DFT results

crystal & symmetry & system & method & result \\
\hline
full-Heusler Co$_2$MnSn & - & ε$_{biax}$ = +1.5% in the (111) plane, all other strains zero & MACE-MPA-0 (machine-learned potential) & energy difference ΔE with respect to the unstrained lattice 7.340 meV/atom; average in-plane normal stress (+ tensile, − compressive) 5.609 GPa \\
Ba3FeSn2O9 & P-3m1 & -0.8% uniaxial strain along [11-20] & PET-OMat-S (machine-learned potential) & energy difference ΔE with respect to the unstrained lattice 0.542 meV/atom; applied uniaxial stress (σ > 0 for tension) -1.504 GPa \\